{"compound": "a-InGaZnO₄ cooled at a rate of 270 × 10¹² K/s", "system": "O atom (bonded to 2 In and 1 Ga; 3.28 Å from the defect) at an O vacancy with one H 4.0 Å away (charge -1; as H on metal; the missing O was bonded to 2 In and 1 Ga; the metals nearest to the vacant site are Zn at 1.7 Å, In at 2.0 Å, In at 2.5 Å, Zn at 3.0 Å and Ga at 3.5 Å)", "method": "LAK on r2SCAN geometries", "remark": "such values missed their lab check; a learned potential made the glass; it may ionize in a larger cell; metals trap two of the electrons, and in HSE06 such forms are almost never as stable as charge +1", "¹⁷O QCC (C_Q) [MHz]": 5.21}
{"compound": "In-Ga-Zn oxide (amorphous, 2:3:1 metal atomic ratio)", "system": "O atom (bonded to 1 In, 1 Ga and 1 Zn; 3.57 Å from the defect) at interstitial H (charge +1; as a hydroxyl; nearest metals Ga at 2.5 Å, In at 2.6 Å, In at 2.6 Å, In at 2.8 Å and Zn at 3.2 Å)", "method": "LAK on r2SCAN geometries", "remark": "such values missed their lab check; a learned potential made the glass; includes a lasting rearrangement of the glass; the sign means little, as η is near 1", "¹⁷O QCC (C_Q) [MHz]": -5.23}
{"compound": "a-GaZnO (Ga:Zn = 1:1)", "system": "O atom (bonded to 2 Ga and 1 Zn; 3.22 Å from the defect) at an O vacancy holding two H (charge 0; as two H on metals; the missing O was bonded to 2 Ga and 1 Zn; nearest metals Ga at 1.8 Å, Zn at 2.0 Å, Zn at 3.0 Å, Zn at 3.1 Å and Ga at 3.2 Å)", "method": "r²SCAN", "remark": "such values missed their lab check; a learned potential made the glass; includes a lasting rearrangement of the glass", "¹⁷O QCC (C_Q) [MHz]": 4.73, "ηQ": 0.81}
{"compound": "a-InZnO (In:Zn = 2:1)", "system": "O atom (bonded to 4 In; 3.09 Å from the defect) at an O vacancy (charge +2; the missing O was bonded to 3 In and 1 Zn; nearest metals In at 2.3 Å, In at 2.3 Å, In at 2.6 Å, Zn at 2.7 Å and In at 3.3 Å)", "method": "r²SCAN", "remark": "such values missed their lab check; a learned potential made the glass; includes a lasting rearrangement of the glass", "¹⁷O QCC (C_Q) [MHz]": 2.45, "ηQ": 0.61}